Formula & Space group & Case & Functional & Remark & Result \\
\hline
bixbyite In2O3 & Ia-3 & Te on O's site, net spin 1 μB at charge +5 and 0 μB at charge +4 & DD-r2SCAN & one charge is never the lowest (negative U); it has rearranged away from the named sites; an unsure charge correction; the host also self-traps holes; such values missed their lab check & vertical emission energy for radiative hole capture at charge state +4 0.07 eV; vertical optical ionization energy, hole to the valence band, initial charge state +5 1.99 eV \\
wurtzite gallium nitride & - & Mn-Sn pair (Mn_Ga–Sn_Ga), net magnetization 3 μB (q = +2), 4 μB (q = +1) & DD-r2SCAN & the pair isn't bound at some charges; such values missed their lab check & vertical emission energy for recombination of a conduction band electron with the defect in charge state +2 2.38 eV; vertical defect-to-conduction-band transition energy, initial charge +1 3.65 eV; vertical optical ionization energy, hole to the valence band, initial charge state +2 1.31 eV \\
cubic yttrium oxide & - & Zn at the Y position (Zn_Y), Y site with O coordination number 6 and average bond distance 2.28 Å, supercell moment 3 μB for charge +2, 2 μB for charge +1, metastable atomic arrangement for charge +2 & hybrid DFT (HSE06) & the same atoms are lower as another defect; such energies were too low in their lab check & vertical emission energy for recombination of a conduction band electron with the defect in charge state +2 4.40 eV \\
InGaZnO4 (IGZO) & #10 & Sn-vacancy pair (Sn_Ga–V_In), cation-ordered structure, In site coordinated by 6 O, average distance 2.19 Å, total magnetic moment 2 μB for q = 0 and 1 μB for q = -1 & HISS & one charge is never the lowest (negative U); the same atoms are lower as another defect; such values missed their lab check & vertical emission energy for recombination of a conduction band electron with the defect in charge state 0 1.06 eV; vertical defect-to-conduction-band transition energy, initial charge -1 3.70 eV; vertical emission energy for radiative hole capture at charge state -1 0.35 eV; vertical optical ionization energy, hole to the valence band, initial charge state 0 2.98 eV \\
MgO & Fm-3m & Cr on Mg's site, net spin 3 μB at charge +1 and 4 μB at charge 0 & DD-r2SCAN & such values missed their lab check & vertical emission energy for recombination of a conduction band electron with the defect in charge state +1 1.35 eV; vertical defect-to-conduction-band transition energy, initial charge 0 4.93 eV; vertical emission energy for radiative hole capture at charge state 0 3.70 eV; vertical optical ionization energy, hole to the valence band, initial charge state +1 7.28 eV \\
β-silicon nitride & #176 & Mg-Ti pair (Mg_Si–Ti_Si), net magnetization 0 μB (q = -2), 1 μB (q = -3) & DD-r2SCAN & the pair isn't bound at some charges; such values missed their lab check & vertical emission energy for recombination of a conduction band electron with the defect in charge state -2 0.76 eV; vertical defect-to-conduction-band transition energy, initial charge -3 2.32 eV; vertical emission energy for radiative hole capture at charge state -3 4.63 eV; vertical optical ionization energy, hole to the valence band, initial charge state -2 6.19 eV \\
HfZrO4 (HZO) & #7 & La at the Zr position (La_Zr), net magnetization 1 μB (q = 0), 0 μB (q = -1) & DFT (r2SCAN) & the same atoms are lower as another defect; such energies were too low in their lab check & vertical emission energy for recombination of a conduction band electron with the defect in charge state 0 3.14 eV \\
zinc-blende gallium arsenide & - & Te-vacancy pair (Te_As–V_Ga), net magnetization 1 μB (q = -1), 0 μB (q = -2) & DFT (r2SCAN) & depends on the cell's size; such energies were too low in their lab check & vertical emission energy for recombination of a conduction band electron with the defect in charge state -1 0.49 eV; vertical defect-to-conduction-band transition energy, initial charge -2 0.67 eV; vertical emission energy for radiative hole capture at charge state -2 0.29 eV; vertical optical ionization energy, hole to the valence band, initial charge state -1 0.47 eV \\
rutile TiO2 & P42/mnm & Tc on Ti's site, net spin 2 μB at charge +1 and 3 μB at charge 0 & hybrid DFT (HSE06) & depends on the cell's size; the host also self-traps holes; such energies were too low in their lab check & vertical emission energy for radiative hole capture at charge state 0 0.59 eV; vertical optical ionization energy, hole to the valence band, initial charge state +1 2.45 eV \\
zinc-blende SiGe & - & Sb-vacancy pair (Sb_Si–V_Si), ordered alloy, total magnetic moment 2 μB for q = -1 and 1 μB for q = -2 & DFT (r2SCAN) & the same atoms are lower as another defect; the spin is unsure; a lower electronic state was found; it has rearranged away from the named sites; such energies were too low in their lab check & vertical emission energy for recombination of a conduction band electron with the defect in charge state -1 0.07 eV; vertical optical ionization energy, hole to the valence band, initial charge state -1 0.71 eV \\
cubic diamond (carbon) & - & Si-H pair (Si_C–H_i), μ_tot(q = 0) = 1 μB, μ_tot(q = -1) = 0 μB, q = 0 in a metastable atomic configuration & hybrid DFT (HSE06) & the pair isn't bound at some charges; such energies were too low in their lab check & vertical emission energy for recombination of a conduction band electron with the defect in charge state 0 1.60 eV; vertical defect-to-conduction-band transition energy, initial charge -1 2.37 eV; vertical emission energy for radiative hole capture at charge state -1 2.93 eV; vertical optical ionization energy, hole to the valence band, initial charge state 0 3.69 eV \\
diamond cubic silicon & - & Pt-F pair (Pt_Si–F_i), μ_tot(q = +1) = 0 μB, μ_tot(q = 0) = 1 μB, q = +1 in a metastable atomic configuration & DFT (r2SCAN) & such energies were too low in their lab check & vertical emission energy for recombination of a conduction band electron with the defect in charge state +1 0.28 eV; vertical defect-to-conduction-band transition energy, initial charge 0 0.47 eV; vertical emission energy for radiative hole capture at charge state 0 0.30 eV; vertical optical ionization energy, hole to the valence band, initial charge state +1 0.49 eV \\
3C-SiC & F-43m & Fe on Si's site, net spin 4 μB at charge 0 and 5 μB at charge -1 & HISS & such values missed their lab check & vertical emission energy for recombination of a conduction band electron with the defect in charge state 0 1.33 eV; vertical defect-to-conduction-band transition energy, initial charge -1 1.97 eV; vertical emission energy for radiative hole capture at charge state -1 0.79 eV; vertical optical ionization energy, hole to the valence band, initial charge state 0 1.42 eV \\
rutile SnO2 & P42/mnm & Os on Sn's site, net spin 2 μB at charge +2 and 3 μB at charge +1, in a metastable form at charge +2 & HISS & such values missed their lab check & vertical emission energy for recombination of a conduction band electron with the defect in charge state +2 2.04 eV; vertical defect-to-conduction-band transition energy, initial charge +1 3.98 eV; vertical emission energy for radiative hole capture at charge state +1 0.07 eV; vertical optical ionization energy, hole to the valence band, initial charge state +2 2.01 eV \\
cubic zinc sulfide & - & Pb at the Zn position (Pb_Zn), net magnetization 0 μB (q = +2), 1 μB (q = +1) & DD-r2SCAN & such values missed their lab check & vertical emission energy for recombination of a conduction band electron with the defect in charge state +2 2.49 eV; vertical defect-to-conduction-band transition energy, initial charge +1 3.65 eV; vertical emission energy for radiative hole capture at charge state +1 0.29 eV; vertical optical ionization energy, hole to the valence band, initial charge state +2 1.45 eV \\
hexagonal lanthanum oxide & - & C at the O position (C_O), net magnetization 2 μB (q = 0), 1 μB (q = -1) & hybrid DFT (HSE06) & such energies were too low in their lab check & vertical emission energy for recombination of a conduction band electron with the defect in charge state 0 1.48 eV; vertical defect-to-conduction-band transition energy, initial charge -1 2.98 eV \\
beta-gallium oxide & - & Ir at the Ga position (Ir_Ga), Ga site with 6 O ligands, mean bond length 2.00 Å, net spin moment 1 μB when the charge is +1 and 0 μB when it is 0 & hybrid DFT (HSE06) & such energies were too low in their lab check & vertical emission energy for recombination of a conduction band electron with the defect in charge state +1 1.10 eV; vertical defect-to-conduction-band transition energy, initial charge 0 2.67 eV \\
cubic boron nitride & - & interstitial H (H_i), net magnetization 0 μB (q = +1), 1 μB (q = 0) & HISS & such values missed their lab check & vertical emission energy for recombination of a conduction band electron with the defect in charge state +1 1.15 eV; vertical defect-to-conduction-band transition energy, initial charge 0 3.14 eV; vertical emission energy for radiative hole capture at charge state 0 3.52 eV; vertical optical ionization energy, hole to the valence band, initial charge state +1 5.50 eV \\
alpha-quartz SiO2 & P3221 & C on O's site next to interstitial K, net spin 1 μB at charge 0 and 0 μB at charge -1 & DD-r2SCAN & such values missed their lab check & vertical emission energy for recombination of a conduction band electron with the defect in charge state 0 3.27 eV; vertical defect-to-conduction-band transition energy, initial charge -1 5.76 eV; vertical emission energy for radiative hole capture at charge state -1 4.83 eV; vertical optical ionization energy, hole to the valence band, initial charge state 0 7.31 eV \\
monoclinic hafnium oxide & - & Si-W pair (Si_Hf–W_Hf), net magnetization 0 μB (q = +2), 1 μB (q = +1) & HISS & such values missed their lab check & vertical emission energy for recombination of a conduction band electron with the defect in charge state +2 2.04 eV; vertical defect-to-conduction-band transition energy, initial charge +1 4.04 eV \\
HfSiO4 (hafnium silicate) & #141 & Ni at the Hf position (Ni_Hf), net magnetization 3 μB (q = +1), 2 μB (q = 0) & HISS & such values missed their lab check & vertical emission energy for recombination of a conduction band electron with the defect in charge state +1 6.00 eV; vertical defect-to-conduction-band transition energy, initial charge 0 8.03 eV; vertical emission energy for radiative hole capture at charge state 0 0.18 eV; vertical optical ionization energy, hole to the valence band, initial charge state +1 2.21 eV \\
tetragonal strontium titanate & #140 & Al at the Ti position (Al_Ti), net magnetization 2 μB (q = +1), 1 μB (q = 0) & hybrid DFT (HSE06) & one charge is never the lowest (negative U); depends on the cell's size; may include a distortion of the host itself; such energies were too low in their lab check & vertical emission energy for recombination of a conduction band electron with the defect in charge state +1 1.70 eV; vertical optical ionization energy, hole to the valence band, initial charge state +1 1.65 eV \\
zincite (zinc oxide) & - & As at the O position (As_O), net magnetization 1 μB (q = 0), 0 μB (q = -1) & HISS & such values missed their lab check & vertical emission energy for recombination of a conduction band electron with the defect in charge state 0 0.23 eV; vertical defect-to-conduction-band transition energy, initial charge -1 1.65 eV; vertical emission energy for radiative hole capture at charge state -1 1.81 eV; vertical optical ionization energy, hole to the valence band, initial charge state 0 3.23 eV \\
sapphire (alumina) & - & Na at the Al position (Na_Al), net magnetization 2 μB (q = 0), 1 μB (q = -1) & DFT (r2SCAN) & less sure for a partly filled level; such energies were too low in their lab check & vertical emission energy for recombination of a conduction band electron with the defect in charge state 0 5.91 eV; vertical optical ionization energy, hole to the valence band, initial charge state 0 1.24 eV \\
2H-tungsten diselenide & - & Se vacancy (V_Se), net magnetization 0 μB (q = 0), 1 μB (q = -1) & HISS & such values missed their lab check & vertical emission energy for recombination of a conduction band electron with the defect in charge state 0 0.34 eV; vertical defect-to-conduction-band transition energy, initial charge -1 0.59 eV; vertical emission energy for radiative hole capture at charge state -1 0.95 eV; vertical optical ionization energy, hole to the valence band, initial charge state 0 1.20 eV \\
CuAu-I ordered InGaAs2 & #115 & Pd at the Ga position (Pd_Ga), net magnetization 0 μB (q = +1), 1 μB (q = 0) & hybrid DFT (HSE06) & such energies were too low in their lab check & vertical emission energy for recombination of a conduction band electron with the defect in charge state +1 0.52 eV; vertical defect-to-conduction-band transition energy, initial charge 0 0.63 eV; vertical optical ionization energy, hole to the valence band, initial charge state +1 0.11 eV \\
zinc-blende gallium phosphide & - & Ga vacancy (V_Ga), net magnetization 1 μB (q = -2), 0 μB (q = -3) & DFT (r2SCAN) & such energies were too low in their lab check & vertical emission energy for recombination of a conduction band electron with the defect in charge state -2 0.73 eV; vertical defect-to-conduction-band transition energy, initial charge -3 1.08 eV; vertical emission energy for radiative hole capture at charge state -3 0.77 eV; vertical optical ionization energy, hole to the valence band, initial charge state -2 1.12 eV \\
monoclinic zirconia & - & N at the O position (N_O), O site with 3 Zr ligands, mean bond length 2.09 Å, net spin moment 0 μB when the charge is +5 and 1 μB when it is +4 & DFT (r2SCAN) & it has rearranged away from the named sites; a lower electronic state was found; such energies were too low in their lab check & vertical emission energy for recombination of a conduction band electron with the defect in charge state +5 2.78 eV \\
zinc-blende indium phosphide & #216 & Nb at the In position (Nb_In), net magnetization 0 μB (q = +2), 1 μB (q = +1) & DFT (r2SCAN) & such energies were too low in their lab check & vertical emission energy for recombination of a conduction band electron with the defect in charge state +2 0.74 eV; vertical defect-to-conduction-band transition energy, initial charge +1 1.00 eV; vertical optical ionization energy, hole to the valence band, initial charge state +2 0.29 eV \\
cubic Sc2O3 & Ia-3 & N on O's site, net spin 1 μB at charge +2 and 0 μB at charge +1 & DD-r2SCAN & such values missed their lab check & vertical emission energy for recombination of a conduction band electron with the defect in charge state +2 2.94 eV; vertical defect-to-conduction-band transition energy, initial charge +1 5.69 eV; vertical emission energy for radiative hole capture at charge state +1 1.02 eV; vertical optical ionization energy, hole to the valence band, initial charge state +2 3.77 eV \\